Calculated properties

Q: What does r2SCAN meta-GGA give for Rb4P2S6·6H2O (space group P21/c)?
A: The electron density of states mass is 2.1 m_e, the effective density of conduction states at 300 K is 7.9e+19 per cm³, the distance to the next conduction band is 0.00 eV, the hole mass is 21 m_e, the hole density of states mass is 13 m_e and the effective density of valence states at 300 K is 1.2e+21 per cm³.

Task: estimate the r2SCAN meta-GGA result for LaZr9O20 (space group #1).
Answer: electron density of states mass 5.3 m_e, effective density of conduction states at 300 K 3e+20 per cm³, distance to the next conduction band of its spin 3.05 eV, distance to the conduction bottom of the other spin 3.11 eV, hole mass 9.2 m_e and hole density of states mass 9.4 m_e

Q: What does r2SCAN meta-GGA give for Ca2Te3O8 (space group C2/c)?
A: The electron density of states mass is 2.5 m_e, the effective density of conduction states at 300 K is 1e+20 per cm³, the distance to the next conduction band is 0.21 eV, the hole mass is 5.2 m_e, the hole density of states mass is 6.1 m_e and the effective density of valence states at 300 K is 3.8e+20 per cm³.

Q: What does r2SCAN meta-GGA give for K2IrCuH6 (space group P-3m1)?
A: The electron density of states mass is 1.7 m_e, the effective density of conduction states at 300 K is 5.5e+19 per cm³, the distance to the next conduction band is 0.71 eV, the hole mass is 3.0 m_e, the hole density of states mass is 11 m_e and the effective density of valence states at 300 K is 9.4e+20 per cm³.